Simulation summary

compound	symmetry	case	method	remark	²⁷Al isotropic hyperfine coupling constant [MHz]	²⁷Al dipolar hyperfine coupling b (A_∥ = a_iso + 2b) [MHz]
wurtzite AlN	P63mc, hexagonal	(Si_Al–Zr_Al) defect complex, charge +1, spin 1/2, about C1 symmetry, nucleus: Al with 4 N at 1.86 to 1.95 Å, 3.27 Å from the atom with the most spin	DD-PBE0 on HSE06 geometries	the isotropic part lacks core polarization	13.1	1.42